hydrogenated amorphous SiC with 42 atomic percent hydrogen (simulated as Si40C44H60), reaction Si-H + HBr → Si-Br + H2 of one molecule with one Si-H bond, r(Si–H) = 1.49 Å, one bond selected for low E_product, attacked Si CN = 1 (H) + 3 (C), leaving H CN = 1 (Si) / r2SCAN+rVV10 (remark: not checked against measurements; the glass is a bond-switching model) / encounter complex energy relative to the infinitely separated molecule and glass: 0.25 eV
borophosphosilicate glass (Si28B6P4O75, B:P:Si = 3:2:14), reaction P-O + HBr → P-Br + H-O of one molecule with one P-O bond, r(P–O) = 1.56 Å, θ(P–O–B) = 110°, one bond selected for low ETS, attacked P CN = 4 (O), leaving O CN = 1 (B) + 1 (P) / r2SCAN+rVV10 (remark: not checked against measurements; the glass is a bond-switching model; other bonds change too; the molecule is no longer intact at the start; includes a lasting rearrangement of the glass) / encounter complex energy relative to the infinitely separated molecule and glass: -0.38 eV